DFT results

[DFT (r2SCAN)] MgCoC [P3m1]: cell volume per atom = 13.6 Å³/atom
[DFT (r2SCAN)] LaY2PdAl3Si2 [Amm2]: cell volume per atom = 20.4 Å³/atom